{"formula": "monoclinic ZrSi3O8", "sg": "No. 5", "xc": "r2SCAN+rVV10", "remark": "doubtful", "harmonic mean of the directional hole effective masses [m_e]": 2.362}
{"formula": "33R-SiC", "case": "+3% uniaxial deformation along [11-20], cell otherwise fixed", "expt.": "unstrained SiC (alpha, wurtzite, P63mc): hole mass 1 m_e (300 K)", "xc": "GFN1-xTB (tight binding)", "harmonic mean of the directional hole effective masses [m_e]": 0.872}
{"formula": "orthorhombic LiGaHf2O6", "sg": "No. 25", "xc": "PW91", "remark": "doubtful", "harmonic mean of the directional hole effective masses [m_e]": 4.180}
{"formula": "pyrite-type SnO2", "sg": "No. 205", "case": "ε_biax = -1% in the (111) plane", "xc": "DFT-PBEsol", "remark": "doubtful", "harmonic mean of the directional hole effective masses [m_e]": 2.530}
{"formula": "monoclinic AgHgSbS3", "sg": "No. 9", "xc": "DFT-PBEsol", "harmonic mean of the directional hole effective masses [m_e]": 0.491}
{"formula": "SnSiC2", "sg": "P3m1", "xc": "DFT-r2SCAN", "harmonic mean of the directional hole effective masses [m_e]": 0.472}
{"formula": "monoclinic GeSiAs2O", "sg": "No. 9", "case": "ε_biax = -3.6% in the (100) plane", "xc": "DFT (LDA)", "harmonic mean of the directional hole effective masses [m_e]": 0.413}
{"formula": "rhombohedral ordered Rb0.5Li0.5TaO3", "sg": "No. 155", "case": "lattice parameters set to KLiTa2O6 values", "xc": "DFT-PBE", "harmonic mean of the directional hole effective masses [m_e]": 1.828}